Simulation summary

Calculations on Mg in place of one N atom in the top plane of the N-terminated ε-TaN(10-11) surface (Mg relaxes off the site) with BEEF-vdW on rescaled rev-vdW-DF2 geometries (remark: the same calculation in rev-vdW-DF2 missed its lab check on pure metals) yield a ΔE_sub for Mg replacing N, bulk Mg and gas-phase NH₃ − 3/2 H₂ references of 1.80 eV. With r2SCAN+rVV10, we obtain for thiophene adsorbed on Si(111), with one H on each top Si atom (coverage 0.87 per nm², intact) a surface preparation energy (distortion to the adsorption geometry) of 0.01 eV, an E(adsorbate in adsorbed geometry) − E(relaxed free adsorbate) of 0.00 eV, an interaction energy of the deformed adsorbate and surface of -0.31 eV and a dispersion component of the adsorption energy from the nonlocal correlation functional of -0.22 eV. Calculations on antipolar orthorhombic Pbca HfO₂ with an yttrium cation fraction of 12.5% and a compensating oxygen-vacancy concentration of 3.12% of O sites (clamped to the polar phase's (001) plane at -2% biaxial strain, in its own lowest orientation, one quasi-random Hf28Y4O62 cell) with r2SCAN+rVV10 yield a volume per cation site of 33.55 Å3 and an average in-plane stress (positive = tensile, negative = compressive) of -1.9 GPa. With r2SCAN + T-matrix and Boltzmann transport, we obtain for the point defect La_In in zinc-blende AsIn (F4̄3m, no. 216) (neutral, 1e20 defects/cm³) (remark: this method missed its lab check; the host's gap nearly or wholly closes in this functional) an average inverse relaxation time for phonon-defect scattering at 0.5 THz (force-constant change ΔK only) of 0.97 ns⁻¹, an average inverse relaxation time for phonon-defect scattering at 1 THz (force-constant change ΔK only) of 190 ns⁻¹, an average inverse relaxation time for phonon-defect scattering at 1.5 THz (force-constant change ΔK only) of 71 ns⁻¹ and an average inverse relaxation time for phonon-defect scattering at 2 THz (force-constant change ΔK only) of 37 ns⁻¹. With harmonic transition-state theory on optB88-vdW//rev-vdW-DF2, we obtain for the reaction HI* → H* + I* on Mo(110) precovered with 1.7 PhEt per nm² (1.75 nm² cell, PhEt: ethylbenzene) (remark: the same calculation in rev-vdW-DF2 missed its lab check on clean surfaces' barriers; the search may have missed a lower arrangement of the layer; the saddle is mainly another motion than the bond's breaking) a log₁₀ of the forward rate constant k_f (s⁻¹) at 200 °C of 12.2, a log₁₀ of the forward rate constant k_f (s⁻¹) at 300 °C of 12.3, a log₁₀ of the forward rate constant k_f (s⁻¹) at 400 °C of 12.3 and a base-10 logarithm of the per-site reverse rate constant in s⁻¹ at 300 °C and unit coverages of -9.0. Calculations on the (401) surface of Pt (Fm3̄m, no. 225) (unreconstructed, vicinal to (100)) with PBEsol (remark: not checked against measurements) yield a workfunction of 5.6 eV. Measurements on Pt (fcc, Fm-3m) find a work function of 5.65 eV (298 K). Calculations on an O atom (bonded to 3 In and 1 Ga; 2.95 Å from the defect) at an O vacancy holding one H (charge +1; as H on metal; the missing O was bonded to 1 In and 2 Ga; nearest metals Ga at 1.9 Å, Ga at 2.5 Å, In at 2.6 Å, In at 2.9 Å and Ga at 3.6 Å) in amorphous oxide of In and Ga in the atomic ratio 2:1 with r2SCAN (remark: such values missed their lab check; a learned potential made the glass) yield an oxygen-17 quadrupolar coupling C_Q of 3.82 MHz and an EFG asymmetry parameter η of 0.69. With r2SCAN, we obtain for the point defect Sn_Al in AlNTi₂ (P6₃/mmc, no. 194) (remark: not checked against measurements) a defect formation energy of dissolved Sn, chemical potentials fixed by bulk Sn and bulk Al of 0.04 eV. With r2SCAN, we obtain for substitutional Cl on the O site in amorphous In-Ga-O (In:Ga = 3:1) (remark: a learned potential made the glass; not checked against measurements; the sites that gave a value needn't be typical; some of the neutral vacancies are shallow in r2SCAN, and may ionise in a larger cell) a standard deviation over sites of the Fermi level, counted upwards from the conduction band minimum, at which the ion takes two electrons and parts into a neutral O vacancy and a distant ion (charge +1) of 0.25 eV. With r2SCAN+rVV10 on r2SCAN geometries, we obtain for an interstitial Sn atom in Si-rich hydrogenated amorphous silicon nitride (a-SiN:H) containing 13 at.% H (charge +1, Fermi level at mid-gap, mean over cells' lowest sites) (remark: not checked against measurements; the glass is a bond-switching model) a solution energy relative to bulk Sn of 2.29 eV and a dissolution energy with respect to a free Sn atom of -1.10 eV. Calculations on interstitial O (charge -2; 1.1 Å into the amorphous HfO2 from the interface; nearest its centre are O at 0.0 Å, Si at 1.6 Å and Hf at 2.0 Å) in a stack of all-amorphous HfO₂-on-SiO₂ stack with PBEsol on HSE06 geometries (remark: atoms' shifts narrowly missed their lab check; one small model of the interface) yield a change in initial-state Si 2p binding energy caused by the defect at one atom 3.7 Å from its centre of -0.67 eV, a change in initial-state Hf 4f binding energy caused by the defect at one atom 3.7 Å from its centre of -0.60 eV, an initial-state O 1s core-electron binding energy shift (ΔCEBE) induced by the defect on one atom lying 3.8 Å from its centre, the lower in value of 2 classes at that radius of -0.57 eV and a defect-induced O 1s core-level binding energy shift (initial-state approximation, single atom at 3.8 Å from the defect centre, higher-valued of 2 groups there) of -0.47 eV. Calculations on a C atom (bonded to 3 H and Pt; C-Pt 2.04 Å; one of 2 alike) of intact adsorbed Pt(MeCp)Me3 on clean GaN(101̄0) slab (coverage 1.01 per nm²) with r2SCAN ΔSCF on r2SCAN+rVV10 geometries (remark: not checked against measurements; partly dissociated, with a bond stretched by over 18%; at best metastable, as a reacted form is lower) yield a core-level C 1s binding-energy shift (relative to C bonded to 3 H and Pt in gaseous Pt(MeCp)Me3) of -0.32 eV, an initial-state part of the C 1s shift (relative to C bonded to 3 H and Pt in gaseous Pt(MeCp)Me3) of 0.92 eV and a final-state (screening) part of the C 1s shift (relative to C bonded to 3 H and Pt in gaseous Pt(MeCp)Me3) of -1.24 eV. Calculations on the point defect Sᵢ in CTa (Fm3̄m, no. 225) (S takes a site of C and pushes that atom out, under 1 bar of S2, if no compound forms) with r2SCAN+rVV10 on rescaled r2SCAN geometries (remark: not checked against measurements; the small cell strains the interstitial, raising its energy) yield a log10 of the sulfur solubility (atoms per host atom) at 100 °C of -89.3, a log10 of the sulfur solubility (atoms per host atom) at 400 °C of -51.4 and a log10 of the sulfur solubility (atoms per host atom) at 800 °C of -33.8. Calculations on the Si-site vacancy in the interface region of SiO₂ on a 4H-SiC(11̄00) substrate (2.8 Å into the 4H-SiC from interface 1, at a site bonded to 4 C) with HSE06 (remark: one site in one model; this method missed its lab check) yield an isotropic C1̄3 hyperfine coupling of the atom with the most spin at charge state -1 of 43.8 MHz. With r2SCAN on r2SCAN+rVV10 geometries, we obtain for a freestanding (211)-oriented antipolar Pbca Hf₀.₅Zr₀.₅O₂ thin film with a thickness of 5 cation layers (indexed on a 10.0 × 5.2 × 5.1 Å cell, Hf and Zr in alternate planes, with 8 H2O taken up on each face per 90 Å² cell) (remark: not checked against measurements) an energy with respect to the bulk monoclinic (P21/c) phase and isolated H₂O at 0 K of -42.6 meV per cation. Calculations on the reaction Al-O + HCl → Al-Cl + H-O of one molecule with one Al-O bond in Zr₂Al₂O₇ in the amorphous state (at one 1.83 Å bond picked for a low product, with the attacked Al bonded to 5 O, and the leaving O to 2 Al and 1 Zr at angles of 111° and 127° to the bond, in the product) with r2SCAN+rVV10 (remark: a learned potential made the glass; other bonds change too; the molecule splits at another bond first; the attacked bond doesn't fully break) yield a Bader charge on Al at the site of attack of 2.51 e, a Bader charge on the leaving O atom of -1.50 e, a Bader charge of the chlorine from the molecule of -0.80 e and a QTAIM charge of the transferred H atom of 0.64 e. With PBEsol on r2SCAN+rVV10 geometries, we obtain for a shorted metal-ferroelectric-metal structure of Pca2_1 Hf₀.₅Zr₀.₅O₂(001) with Ti-terminated TiN(111) as top and bottom electrodes (8 cation planes thick, ordered alloy, rock-salt TiN strained to fit the film, single domain, polarization counted from cubic fluorite, with Al in place of all the outermost cations and 1/2 O removed for each outermost cation at its top interface) (remark: not checked against measurements; an interface reacted; such voltages were far off in lab checks, mostly with the wrong sign) a built-in bias V_bi (TE minus BE electron barrier, D = 0) of 0.49 V. Calculations on the protonolysis reaction SnH₂(CH₃)₂(g) + H₂(g) → SnH₃(CH₃)(g) + CH₄(g) with transition-state theory with Eckart tunneling on ωB97M-V//ωB97X-D3(BJ) (remark: this method missed its lab check on rates) yield a log10(k_∞/k_coll) at 100 °C of -40.1, a log10(k_∞/k_coll) at 200 °C of -33.3, a log10(k_∞/k_coll) at 300 °C of -28.2 and a log10(k_∞/k_coll) at 400 °C of -24.6. Calculations on BAs (F-43m) with Te on 6.25% of the As sites (2.3×10²¹ cm⁻³) (periodic array of neutral dopants, at the undoped r2SCAN lattice, no spin-orbit coupling) with LAK on r2SCAN geometries (remark: the same calculation in HSE06 missed its lab check) yield a calculated E_g(doped) − E_g(undoped), taken between host-like band edges of -0.080 eV. With r2SCAN on PBEsol geometries, we obtain for cobalt atoms randomly occupying silicon lattice sites in CoSi₂ (Fm3̄m, no. 225) (12.1 per 100 lattice sites, or 18% of the Si sites, begun with parallel moments) (remark: this functional tends to overestimate metals' moments) a mean absolute local magnetic moment of 0.33 μB and a maximum absolute atomic magnetic moment of 1.94 μB. With r2SCAN+rVV10, we obtain for one Ca atom on free-standing monolayer h-BN with a Stone-Wales defect (where it lands from above, in a periodic sheet of 72 atoms) (remark: the atom heals the defect) a HOMO energy relative to the vacuum level on the atom's side of -3.30 eV and a lowest unoccupied level relative to vacuum on the atom side of -2.45 eV. Calculations on N on O's site next to a vacancy of O in rutile GeO2 (P42/mnm) (charge 0, spin 1/2, about C2v symmetry, nucleus: O with 3 Ge at 1.87 to 1.93 Å, 1.87 Å from the atom with the most spin, mean of 4 alike) with HSE06 (remark: this charge is never the stable one) yield a ¹⁷O A_iso of -43.1 MHz, an anisotropic part b of the ¹⁷O hyperfine interaction (A∥ = a_iso + 2b) of -5.67 MHz, an oxygen-17 quadrupole coupling constant (QCC) of 7.73 MHz, an EFG asymmetry parameter η of 0.11, a spin-up minus spin-down electron count in the atom's Voronoi cell of 0.042 electrons and a net s-electron spin within the atom's projector augmented-wave sphere of 0.005 electrons. Calculations on BeTe (F4̄3m, no. 216) (in tension along [110], other stresses relaxed) with r2SCAN yield a Young's modulus E in the linear elastic regime of 107 GPa. Calculations on the band of the antisymmetric C-H stretch of CH3 bonded to N (2 modes per cell) at the reacting site after the step SiMe3(NMe2) → SiMe3* + NMe2* on pristine Al(111) (1.1 nm² cell) with r2SCAN+rVV10 (remark: the product may have lower forms) yield an average length of the stretching bonds of 1.096 Å and a bond-parallel Cartesian force constant k_∥ between the two bonded atoms of 28.4 eV/Å². With RPBE, we obtain for Ni/Au(111) (single adatom, B step, triangular microfacet) (remark: the same calculation in r2SCAN+rVV10 missed its lab check on barriers; the adatom is metastable, as it's lower once it enters or rearranges the surface) a diffusion barrier for hops on the terrace above the step of 0.115 eV, an activation energy for adatom hopping along the foot of the step of 0.293 eV, a step-descent barrier by hopping, from the upper step edge of 0.487 eV, an Ehrlich–Schwoebel barrier for hopping (step-descent saddle energy minus terrace saddle energy) of 0.288 eV, an exchange barrier for interlayer transport down the step, measured from the upper-edge site of 0.123 eV and an E_ES (exchange), descent saddle relative to terrace saddle of -0.077 eV. With rev-vdW-DF2, we obtain for CH₃I/ZrSi₂(021) (c < a < b setting, Si-terminated) (remark: this method missed its lab check) an adsorption energy (negative values indicate binding) of -0.74 eV and an energy of formation from CH₄(g), HI(g) and H₂(g) of -0.08 eV. Calculations on WCl₅ on unpassivated GaAs(110) (coverage 0.74 per nm², intact) with HSE06-D3//r2SCAN+rVV10 (remark: the same calculation in r2SCAN+rVV10 missed its lab check) yield an E_ads (negative for stable adsorption) of -2.10 eV. Calculations on the point defect Y_Zr in m-O₂Zr (net spin 2 μB at charge +1 and 1 μB at charge 0, in a metastable form at charge 0) with HSE06 (remark: the same atoms are lower as another defect; such energies were too low in their lab check) yield an E_em for electron capture at q = +1 (vertical, if radiative) of 3.55 eV. Calculations on the reaction Ir(EtCp)(chd)* + O* → Ir(cyclo[CH2CHCHCHCHCH])(EtCp)* + OH* on Ir(100) (chd: 1,3-cyclohexadiene) with harmonic transition-state theory on RPBE//rev-vdW-DF2 (remark: an adsorbed state has a lower form, perhaps behind a barrier; a lower path, on which other bonds change too, may exist) yield a 200 °C forward rate constant per site at unit coverages, log10(k/s⁻¹) of -2.6, a 300 °C forward rate constant per site at unit coverages, log10(k/s⁻¹) of 0.0 and a 400 °C forward rate constant per site at unit coverages, log10(k/s⁻¹) of 1.8. Calculations on an excess Ti atom in non-crystalline Cu₅₀Zr₅₀ (relaxed from the largest voids, mean over sites) with r2SCAN (remark: this method missed its lab check; a learned potential made the glass; single hops understate the barrier to diffusion) yield a lowest barrier for a single hop of 0.70 eV. Calculations on the Sc_Mg-F_O associate in MgO (Fm3̄m, no. 225) (charge +1, spin 1/2, about C2v symmetry, nucleus: O with 6 Mg at 2.09 to 2.10 Å, 4.7 Å from the atom with the most spin, mean of 2 alike) with r2SCAN on HSE06 geometries (remark: in a test radical the isotropic part was over 25% off the all-electron value) yield a ¹⁷O A_iso of -1.91 MHz and an anisotropic part b of the ¹⁷O hyperfine interaction (A∥ = a_iso + 2b) of -0.20 MHz. Calculations on the point defect Cr_Al in wurtzite AlN (P6₃mc, no. 186) (charge -2, spin 5/2, about C3v symmetry, nucleus: Al with 4 N at 1.81 to 1.92 Å, 3.09 Å from the atom with the most spin, mean of 6 alike) with r2SCAN on HSE06 geometries yield a ²⁷Al C_Q of -6.98 MHz and a spin-up minus spin-down electron count in the atom's Voronoi cell of 0.035 electrons.